Within optB86b-vdW, rhombohedral Al1 Lu1 O6 Y2 (R-3) (+2% (10-10) biaxial strain) is found to have a computed energy gap of 4.13 eV.